Computed values

formula & symmetry & method & result \\
\hline
KSrAsCl₆ & #149 & r2SCAN+rVV10 & ab-plane effective electron mass 2.4 m0; electron effective mass me* along the c direction 1.2 m0 \\
Li₂SeO₄·H₂O & #4 & r2SCAN & electron effective mass along b 0.68 m0; electron effective mass in a direction tilted 21 degrees from the a axis 0.72 m0; effective electron mass m*e (∥ [101]) 0.80 m0 \\